Calculated properties

Os (P63/mmc), Cd migration by the vacancy mechanism, on Os's site, paired with a vacancy of Os by optB86b-vdW on r2SCAN geometries (remark: not checked against measurements) => activation energy for migration within the (001) plane 3.10 eV, upper limit on the migration energy for diffusion in all three dimensions 3.25 eV, energy of the highest solute–vacancy exchange transition state above the lowest-energy solute–vacancy pair 1.20 eV, solute–vacancy binding enthalpy at 0 K (positive when the pair is bound) 0.64 eV